α-cristobalite SiO2(101) surface with 4.9 single silanol groups per nm², band of the O-H stretch of weakly hydrogen-bonded OH bonded to Si (the higher in wavenumber of 2 such; 3 modes per cell) at the reacting site before the step O-H* + HfBr4 → O-HfBr3* + HBr, 1.6 nm² surface cell by rev-vdW-DF2 → mean bond distance of the stretching bonds 0.976 Å